Computed values

At the DFT (r2SCAN) level, CaBa6I2F12 in #174 shows a net magnetic moment μ of 0.0 μB/atom.
According to PBE0, TaNiNdCaO6 in #7 (remark: 4f moments left out) has a net magnetic moment μ of 0.0 μB/atom.